Ti-Pd-Al compound TiPdAl (P6$_3$/mmc), -1% (0001) biaxial strain by r2SCAN+SOC => mean density of states in a window of roughly ±0.2 eV centred on E$_F$ 0.721 states/eV per atom, strain energy 2.352 meV/atom, average in-plane stress (σ$_{xx}$ + σ$_{yy}$)/2 (tensile > 0) -2.575 GPa